{"formula": "N adatom on Al/Rh-terminated RhAl(110)", "xc": "r²SCAN+rVV10//rev-vdW-DF2", "remark": "the same calculation in rev-vdW-DF2 missed its lab check", "formation energy (against NH3(g) and H2(g)) [eV]": 0.93}
{"formula": "amorphous form of In2O3", "case": "11 non-hydroxyl O atoms (those within 4 Å of the defect) at interstitial H (charge +1; as a hydroxyl; nearest metals In at 2.6 Å, In at 2.7 Å, In at 2.8 Å, In at 2.9 Å and In at 3.1 Å)", "xc": "r2SCAN", "remark": "not checked against measurements; a learned potential made the glass; without the cell's charged background, about 0.2 eV higher per unit of positive charge", "mean initial-state O 1s binding-energy shift (relative to the same atoms without the defect) [eV]": 0.17}
{"formula": "rhombohedral Sr2Au6Ga3", "sg": "No. 167", "case": "r2SCAN structure", "xc": "HSE06 + Boltzmann transport with a constant mean free path", "remark": "not checked against measurements", "transverse orbital magnetoresistance Δρ/ρ (averaged over three axes, with field times mean free path at 100 T nm) [%]": 4.8, "transverse orbital magnetoresistance Δρ/ρ (averaged over three axes, with field times mean free path at 1000 T nm) [%]": 95, "longitudinal orbital magnetoresistance Δρ/ρ (averaged over three axes, with field times mean free path at 100 T nm) [%]": 2.6, "longitudinal orbital magnetoresistance Δρ/ρ (averaged over three axes, with field times mean free path at 1000 T nm) [%]": 34}
{"formula": "amorphous In-Ga-Zn oxide (In:Ga:Zn = 1:2:1)", "case": "O atom (bonded to 1 Ga and 3 Zn; 2.86 Å from the defect) at an O vacancy (charge +2; the missing O was bonded to 1 In, 1 Ga and 1 Zn; nearest metals Zn at 2.1 Å, Ga at 2.7 Å, In at 2.9 Å, Zn at 3.4 Å and Ga at 3.5 Å)", "xc": "r2SCAN", "remark": "not checked against measurements; a learned potential made the glass; includes a lasting rearrangement of the glass; without the cell's charged background, about 0.2 eV higher per unit of positive charge; with the core hole its sign may differ", "initial-state O 1s binding-energy shift (relative to its element's mean in the defect-free film) [eV]": 0.90, "initial-state O 1s binding-energy shift (relative to the same atom without the defect) [eV]": 0.44}
{"formula": "one Pb atom on free-standing monolayer 1T-PtS2 with two S vacancies, one in each face and as close as they can be", "case": "where it lands, in a periodic sheet of 46 atoms", "xc": "r²SCAN+rVV10", "highest filled level relative to the vacuum (on the atom's side) [eV]": -5.52, "lowest empty level relative to the vacuum (on the atom's side) [eV]": -5.02}
{"formula": "bare a-HfO2", "case": "ligand transfer O* + COF2 → O-COF* + F*, which hands F to a top Hf atom (originally bonded to 5 O), 1.19 nm² cell", "xc": "RPBE//r²SCAN+rVV10", "remark": "not checked against measurements; one patch of a glass that a learned potential made", "adsorption energy before reaction (negative if bound) [eV]": -0.95, "reaction energy (from the separated reactants to the product) [eV]": -2.00, "reaction energy (from the separated reactants to the product, at the best site found) [eV]": -2.31}
{"formula": "bilayer of MoSSe (S-Mo-Se from the bottom) in AbA BaB stacking", "case": "sites lettered from the bottom, anions in capitals", "xc": "rev-vdW-DF2", "remark": "not checked against measurements", "valence band maximum relative to the vacuum above [eV]": -4.738, "conduction band minimum relative to the vacuum above [eV]": -3.847}
{"formula": "P42/nmc HfO2 containing 3.12 cation% Al, 3.12 cation% Sc and compensating vacancies on 1.56% of O sites", "case": "stress-free, one quasi-random Hf30AlScO63 cell", "xc": "r²SCAN+rVV10", "remark": "the tetragonal cell is distorted, and is tetragonal only on average", "volume per cation site [Å³]": 33.08}
{"formula": "O vacancy with 2 added H near the a-SiO2/a-InGaZnO4 interface (model 2)", "case": "1.7 Å into the amorphous SiO2 from interface 1", "xc": "HSE06", "remark": "one site in one model; shallow levels aren't counted; the passivant doesn't stay bonded at the defect; includes a wider rearrangement of the stack; its depth differs with its charge", "stable charge with the Fermi level at the VBM of amorphous InGaZnO4 [e]": 4, "stable charge with the Fermi level at the CBM of amorphous InGaZnO4 [e]": 0.00}
{"formula": "gaseous Hf(NHSiH2NHSiH2(cyclo[CHCHCHCHCH]))Cl3", "xc": "ωB97X-D3(BJ)", "dipole moment [D]": 5.83}
{"formula": "diamond cubic silicon", "sg": "No. 227", "case": "substitutional nitrogen (N_{Si}), net spin 1 μB at charge 0 and 0 μB at charge -1", "xc": "r2SCAN", "remark": "this method missed its lab check", "transition level above valence band (0/-1) [eV]": 0.69, "transition level below conduction band (0/-1) [eV]": 0.09}
{"formula": "amorphous InGaZnO4 of low density (5.53 g/cm³)", "case": "Zn atom (bonded to 4 O; 3.00 Å from the defect) at an O vacancy (charge +2; the missing O was bonded to 3 In and 1 Ga; nearest metals In at 1.7 Å, Ga at 2.5 Å, In at 2.5 Å, In at 2.6 Å and Zn at 3.0 Å)", "xc": "HSE06 on r²SCAN geometries", "remark": "such values missed their lab check; a learned potential made the glass; includes a lasting rearrangement of the glass", "quadrupole coupling C_Q of ⁶⁷Zn [MHz]": -19.9}